| compound | space group | case | functional | remark | E_surf [J m-2] |
|---|---|---|---|---|---|
| Be2BPN4 | I-4 | (100) surface | DFT-r2SCAN | - | 4.02 |
| (201)-oriented Mg5SnV12O36 surface | No. 12 | - | DFT-r2SCAN | may be polar | 0.73 |
| (001)-oriented Li2Ag8Pb5Mg5S20 surface | No. 82 | - | DFT-r2SCAN | - | 0.32 |
| TiVMoN3 | P-62c | (11-22) surface | DFT-r2SCAN | - | 3.04 |
| (111)-oriented Na2MgSnS4 surface | No. 10 | - | r2SCAN+rVV10 | - | 0.44 |
| (10-11)-oriented LaGd surface | No. 194 | - | DFT-r2SCAN | - | 0.85 |
| LuAgI4 | P2/c | (010) surface | DFT-r2SCAN | - | 0.06 |
| (210)-oriented pyrite-type palladium diarsenide surface | - | - | DFT-r2SCAN | - | 1.10 |